DFT results

cleavage of the Si–C bond in SiF3-CH2Si(OH)3 (model cluster for SiC or SiCO) by aqueous F⁻, associative pathway, 3 additional explicit waters, etchant concentration 1 mol/L | LC-ωPBE-D3(BJ)/SMD//B3LYP-D4 (remark: this method missed its lab check) | Gibbs energy of the product complex relative to the separated reactants (25 °C): -96.7 kJ/mol
monoclinic HfO2 [P21/c, no. 14], cobalt substitutional on hafnium (CoHf), net charge: -2, number of unpaired electrons: 3 | r2SCAN | distance from Co to O (the 4th nearest O): 2.19 Å | stretching force constant between Co and O (the 4th nearest O): 0.2 eV/Å² | distance from Co to O (the 5th nearest O): 2.26 Å | stretching force constant between Co and O (the 5th nearest O): -0.1 eV/Å² | distance from Co to O (the 6th nearest O): 2.27 Å | stretching force constant between Co and O (the 6th nearest O): -0.5 eV/Å²
bond-breaking step CH3OH* → CH2OH* + hydrogen adatom on ruthenium (0001) with a preadsorbed PF3 density of 2.9 nm⁻², periodic surface cell of 1.02 square nanometres | harmonic transition-state theory on optB88-vdW//rev-vdW-DF2 (remark: the same calculation in rev-vdW-DF2 missed its lab check on clean surfaces' barriers) | log10 of the forward rate constant in s⁻¹ (200 °C): 4.9 | log10 of the forward rate constant in s⁻¹ (300 °C): 6.2 | log10 of the forward rate constant in s⁻¹ (400 °C): 7.1 | log10 of the backward rate constant in s⁻¹ (300 °C, per site at unit coverages): 6.5
Rh [Fm-3m, no. 225], sulfur atoms randomly occupying rhodium lattice sites, concentration of 2.9 per 100 host sites | LDA on PBEsol geometries (remark: not fully relaxed) | density of states at the Fermi level: 1.2 states/(eV atom)